Calculated properties

[RPBE on r2SCAN geometries] hexagonal NV (P-6m2, #187), Rh impurity, chemical potentials bounded by the elemental phases or spontaneous vacancy formation, competing compounds not considered (remark: the same calculation in r2SCAN missed its lab check): equilibrium activation energy for diffusion by the V vacancy mechanism, relative to its most stable site (V-rich limit) = 6.15 eV, equilibrium activation energy Q for diffusion via V vacancies in the N-rich limit, measured from its lowest-energy site = 4.20 eV